[r²SCAN+U] Ba2NiIrO6 in I4/mmm (remark: the crystal is unstable): O₂ release energy = 3.71 eV per molecule